DFT results

formula; system; method; remark; result
HF/Si(111):Cl, with each top-layer Si bonded to a single Cl; undissociated, 0.87 molecules/nm²; RPA@PBEsol//r2SCAN+rVV10; not checked against measurements; adsorption energy (negative if bound) -0.08 eV
atomic Br adsorbed on bare Ge(100), with buckled dimers (p(2×2)); coverage 0.78 per nm²; RPBE-D3//r2SCAN+rVV10; the same calculation in r2SCAN+rVV10 missed its lab check; "adsorption energy (negative if bound) -2.69 eV; adsorption energy using one-half the total energy of free Br₂ as the zero -1.57 eV"